PBEsol gives Mg2HgBeS4 (No. 160) a calculated smallest direct gap of 1.285 eV.
r2SCAN+rVV10 gives SnHfZn2Mg2O8 (No. 12) a calculated smallest direct gap of 3.218 eV.
r2SCAN predicts that ordered Cs0.5Li0.5ZnP (No. 164) (remark: doubtful) has an electron effective mass of 0.45 m0.
HSE06 gives ordered Mg0.25Hg0.125Zn0.625Se (No. 156) an average volume per atom of 24.7 Å3/atom.